Calculated properties

Calculations on NiSc<sub>2</sub>O<sub>4</sub> (No. 2) with r²SCAN+U yield a mean atomic volume of 11.0 Å³/atom.
Calculations on Ba2LaSnTe2 (P-3m1) with r2SCAN meta-GGA yield a mean atomic volume of 40.9 Å³/atom.
Calculations on Ba<sub>3</sub>RuO<sub>6</sub> (No. 14) with r2SCAN meta-GGA yield a crystallographic density D<sub>x</sub> of 6.06 g/cm³, an energy above the lowest-energy combination of other phases of 57 meV atom⁻¹ and an energy of cohesion of 5.21 eV per atom.
With r2SCAN meta-GGA, we obtain for a (01-15)-oriented surface of hafnium nitride (No. 166) a surface energy σ of 1.90 J m-2.
With r2SCAN meta-GGA, we obtain for a (10-1)-oriented surface of Pd<sub>2</sub>TiO<sub>6</sub> (No. 10) a surface energy σ of 1.06 J m-2.
Calculations on ZrWTe4 (C2/m) with r²SCAN+rVV10 yield a mean atomic volume of 28.9 Å³/atom.
Calculations on Ti<sub>6</sub>MnGe (No. 166) with r2SCAN meta-GGA yield a calculated bandgap of 0.00 eV.
With r²SCAN+U, we obtain for Ba<sub>3</sub>Fe<sub>3</sub>O<sub>6</sub>(AsO<sub>4</sub>) (No. 198) a formation energy of -2.20 eV per atom.
With r2SCAN meta-GGA, we obtain for a (102)-oriented surface of silver selenite (No. 14) a surface energy σ of 0.38 J m-2.
Calculations on BaIn<sub>2</sub>ZrSe<sub>6</sub> (No. 62) with r2SCAN meta-GGA yield a mean atomic volume of 27.7 Å³/atom.
Calculations on Zn2Sc2S5 (R-3m) with r²SCAN+rVV10 yield a calculated minimum direct energy gap of 0.78 eV.
With r2SCAN meta-GGA, we obtain for Nb<sub>2</sub>V<sub>4</sub>O<sub>9</sub> (No. 158) a crystallographic density D<sub>x</sub> of 5.46 g/cm³, an energy above the lowest-energy combination of other phases of 54 meV atom⁻¹ and an energy of cohesion of 6.41 eV per atom.
With r2SCAN meta-GGA, we obtain for CrHf<sub>3</sub>N<sub>5</sub> (No. 36) a crystallographic density D<sub>x</sub> of 10.76 g/cm³, an energy above the lowest-energy combination of other phases of 54 meV atom⁻¹ and an energy of cohesion of 6.76 eV per atom.
Calculations on Ge2NbO6 (R-3m) with r2SCAN meta-GGA yield a formation energy of -1.88 eV per atom.
Calculations on Zn<sub>5</sub>Fe<sub>18</sub>O<sub>32</sub> (No. 82) with r²SCAN+U yield a mean atomic volume of 11.0 Å³/atom.
With r²SCAN+U, we obtain for CuBe<sub>4</sub>O<sub>5</sub> (No. 115) a net magnetization of 0.00 Bohr magnetons per atom.